Calculations on smithite (AgAsS2) [C2/c] with r2SCAN+rVV10 yield a crystallographic density D_x of 4.92 g/cm³, a decomposition energy ΔE_d (compound minus competing phases) of 14 meV per atom and an E_coh of 3.26 eV per atom. In the lab, it shows a density of 4.88 g/cm³ (smithite). Calculations on cubic Mn₂WSi [#225] with r2SCAN yield a crystallographic density D_x of 11.25 g/cm³, a decomposition energy ΔE_d (compound minus competing phases) of 127 meV per atom, an E_coh of 4.91 eV per atom and an electronic density of states at the Fermi level N(E_F) of 0.25 per eV per atom. With r2SCAN, we obtain for monoclinic Li₂Ba₄SrGa₂P₄H₂S₂ [#6] a crystallographic density D_x of 3.94 g/cm³, a decomposition energy ΔE_d (compound minus competing phases) of 54 meV per atom and an E_coh of 3.73 eV per atom. Calculations on delafossite AgFeO2 [R-3m] with r2SCAN+U yield a crystallographic density D_x of 6.51 g/cm³ and a decomposition energy ΔE_d (compound minus competing phases) of -30 meV per atom. When AgFeO2 (R-3m) is measured, the density is 6.39 g/cm³ (delafossite, single crystal, Berman balance in toluene). With r2SCAN+rVV10, we obtain for cubic stannic sulfide [#227] a crystallographic density D_x of 4.36 g/cm³, a decomposition energy ΔE_d (compound minus competing phases) of -84 meV per atom and an E_coh of 3.73 eV per atom. As measured, SnS2 (P-3m1) has a cohesive energy of 3.49 eV per atom (heats of formation). As measured, SnS2 (α) has a density of 4.5 g/cm³. Calculations on trigonal Ca₄ZnSi₇ [#156] with r2SCAN yield a crystallographic density D_x of 2.76 g/cm³, a decomposition energy ΔE_d (compound minus competing phases) of 36 meV per atom, an E_coh of 3.97 eV per atom and an electronic density of states at the Fermi level N(E_F) of 0.14 per eV per atom. With r2SCAN+U, we obtain for triclinic LaNiO₂(O₂) [#2] a crystallographic density D_x of 5.62 g/cm³ and a decomposition energy ΔE_d (compound minus competing phases) of 169 meV per atom. Calculations on monoclinic Ba₄SrFeOs₂O₁₂ [#12] with r2SCAN+U yield a crystallographic density D_x of 6.82 g/cm³, a decomposition energy ΔE_d (compound minus competing phases) of 34 meV per atom and an electronic density of states at the Fermi level N(E_F) of 0.25 per eV per atom. With r2SCAN, we obtain for monoclinic Be₂GeO₄ [#7] a crystallographic density D_x of 3.93 g/cm³ and an E_coh of 5.66 eV per atom. Measurements on Be2GeO4 (R-3) find a density of 3.868 g/cm³. Calculations on Cu3AsO3 [R3c] (no spin) with r2SCAN+U yield a crystallographic density D_x of 5.04 g/cm³. Calculations on cubic FeBe₂ [#227] with r2SCAN yield a crystallographic density D_x of 4.72 g/cm³, a decomposition energy ΔE_d (compound minus competing phases) of 6 meV per atom, an E_coh of 4.31 eV per atom and an electronic density of states at the Fermi level N(E_F) of 0.32 per eV per atom. When FeBe2 (P63/mmc) is measured, the density is 4.632 g/cm³ (X-ray density). Calculations on Ti2MoZn [Fm-3m] with r2SCAN yield a crystallographic density D_x of 6.89 g/cm³, a decomposition energy ΔE_d (compound minus competing phases) of 38 meV per atom, an E_coh of 4.28 eV per atom and an electronic density of states at the Fermi level N(E_F) of 1.00 per eV per atom. Calculations on Na2Ta3S6 [R32] with r2SCAN yield a crystallographic density D_x of 6.13 g/cm³, a decomposition energy ΔE_d (compound minus competing phases) of 10 meV per atom, an E_coh of 5.33 eV per atom and an electronic density of states at the Fermi level N(E_F) of 0.30 per eV per atom. Calculations on rhombohedral TlNbI₃Br₃ [#146] with vdW-DF-cx yield a crystallographic density D_x of 5.22 g/cm³ and a decomposition energy ΔE_d (compound minus competing phases) of 26 meV per atom. Calculations on monoclinic Na₂ZnSnGe₄ [#9] with r2SCAN yield a crystallographic density D_x of 4.86 g/cm³ and an E_coh of 2.92 eV per atom. With r2SCAN+rVV10, we obtain for TlPF6 [R-3m] a crystallographic density D_x of 5.10 g/cm³, a decomposition energy ΔE_d (compound minus competing phases) of 6 meV per atom and an E_coh of 4.11 eV per atom. As measured, TlPF6 (cubic, Fm-3m) has a density of 4.6 g/cm³.